Calculated properties

| crystal | system | theory | remark | result |
|---|---|---|---|---|
| polar orthorhombic ZrO₂ (space group 29) with cation-site Cd at 3.12% and compensating O vacancies on 1.56% of the O sublattice | zero external stress, random alloy modelled by one Zr₃₁CdO₆₃ SQS | r2SCAN+rVV10 | - | CN_eff(Cd) 5.7; average first-shell bond length of Cd 2.277 Å; CN_eff(Zr) 6.7; average first-shell bond length of Zr 2.143 Å; CN_eff(O) 3.4; average first-shell bond length of O 2.144 Å |
| tetragonal (P42/nmc) HfO2 with Cd on 9.38% of the cation sites and compensating vacancies on 4.69% of the O sites | stress-free, one quasi-random Hf29Cd3O61 cell | r2SCAN+rVV10 | the tetragonal cell is distorted, and is tetragonal only on average | CN_eff(Cd) 5.6; average first-shell bond length of Cd 2.281 Å; CN_eff(Hf) 6.6; average first-shell bond length of Hf 2.131 Å; CN_eff(O) 3.4; average first-shell bond length of O 2.140 Å |